Computed values

When BaBi2F11 (Ibam) is calculated with HSE, the computed band gap with spin-orbit coupling is 0.00 eV.
When Nb2PtSe6 (C2/m) is calculated with HSE, the computed band gap with spin-orbit coupling is 0.00 eV.
We ran r²SCAN on Li2Ta3N5 (C2/m) and found that its computed band gap with spin-orbit coupling is 0.00 eV.
We ran r²SCAN on CoNi2Sn4 (C2/m) and found that its computed band gap with spin-orbit coupling is 0.00 eV.
We ran r2SCAN+rVV10 on Ag6PtCl12 (R-3) and found that its computed band gap with spin-orbit coupling is 0.00 eV.
When MnTi3Te6 (R-3) is calculated with r²SCAN, the computed band gap with spin-orbit coupling is 0.00 eV.
When Gd4PtCd (F-43m) is calculated with r²SCAN, the computed band gap with spin-orbit coupling is 0.00 eV.
When CaIr2ZnSi (P4/nmm) is calculated with r²SCAN, the computed band gap with spin-orbit coupling is 0.00 eV.
When Sr2PtP3 (Fmmm) is calculated with HSE, the computed band gap with spin-orbit coupling is 0.00 eV.
We ran r2SCAN+rVV10 on K2Ag2TeSe4 (C2/m) and found that its computed band gap with spin-orbit coupling is 0.00 eV.
We ran r²SCAN on BaNi2SnSb (P4/nmm) and found that its computed band gap with spin-orbit coupling is 0.00 eV.
When Sr2Au3ZnGe4 (P-4m2) is calculated with r²SCAN, the computed band gap with spin-orbit coupling is 0.00 eV.
When Mg2TiIr5B2 (P4/mbm) is calculated with r²SCAN, the computed band gap with spin-orbit coupling is 0.00 eV.
We ran r²SCAN on Sc2SbP (P63/mmc) and found that its computed band gap with spin-orbit coupling is 0.00 eV.
When Ba8Pt2Au3 (C2/m) is calculated with r²SCAN, the computed band gap with spin-orbit coupling is 0.00 eV.
When Sr2RhAuAl4 (Amm2) is calculated with r²SCAN, the computed band gap with spin-orbit coupling is 0.00 eV.